Simulation summary

At the r2SCAN meta-GGA level, tetragonal V2O5 (divanadium pentoxide) (I4/mmm) shows a D(E) averaged from about 0.2 eV below to about 0.2 eV above EF of 0.271 states/eV per atom.
According to BLYP, orthorhombic Cd2CrGe2 (Imm2) (lattice fixed to that of Hg2CrGe2) has a D(E) averaged from about 0.2 eV below to about 0.2 eV above EF of 0.389 states/eV per atom, a DOS spin polarization near EF of 13.71 % and a maximum local spin moment of 4.018 Bohr magnetons.
At the r2SCAN meta-GGA level, orthorhombic K2AgF4 (potassium tetrafluoroargentate(II)) (Cmmm) (remark: doubtful: the average over energy may be far from the value at the Fermi level itself, and can even change the other way) shows a D(E) averaged from about 0.2 eV below to about 0.2 eV above EF of 0.671 states/eV per atom.
At the DFT (PBE) level, hexagonal LaCuPb (P6_3/mmc) (remark: doubtful) shows a D(E) averaged from about 0.2 eV below to about 0.2 eV above EF of 0.303 states/eV per atom.
According to DFT (PBEsol), cubic MnAu (Pm-3m) (remark: not the ground state) has a D(E) averaged from about 0.2 eV below to about 0.2 eV above EF of 0.630 states/eV per atom, a ⟨vF⟩ of 6.031 10⁵ m/s, a DOS spin polarization near EF of -50.65 % and a maximum local spin moment of 3.807 Bohr magnetons. In the lab, MnAu (phase not stated) shows an ordered moment of 4.6 μB (for Mn, neutron diffraction).
At the SCAN level, tetragonal TiTaRuAl (P4mm) (lattice fixed to that of TiTaRuCo) shows a D(E) averaged from about 0.2 eV below to about 0.2 eV above EF of 0.963 states/eV per atom and a ⟨vF⟩ of 1.928 10⁵ m/s.
At the TPSS level, orthorhombic TaV3C4 (Cmmm) shows a D(E) averaged from about 0.2 eV below to about 0.2 eV above EF of 0.493 states/eV per atom.
According to r2SCAN meta-GGA, GaAl3Se4 (I-42m) has a D(E) averaged from about 0.2 eV below to about 0.2 eV above EF of 0.082 states/eV per atom.